{"compound": "MoSe2 (molybdenum(IV) selenide)", "space_group": "P-6m2, hexagonal", "system": "at 0.5 gigapascals", "method": "HSE06+D3", "change in volume [%]": -1.544}
{"compound": "O1 Zr3", "space_group": "P6_322, hexagonal", "system": "at 5 gigapascals", "method": "r2SCAN", "change in volume [%]": -3.284}